Task: estimate the r²SCAN result for Ge4P5N3 (space group R3) (remark: doubtful: the cell and its end members may not have kept one structure).
Answer: excess enthalpy over a mechanical mixture of Pa-3 GeN2 and Pa-3 GeP2 155.5 meV per atom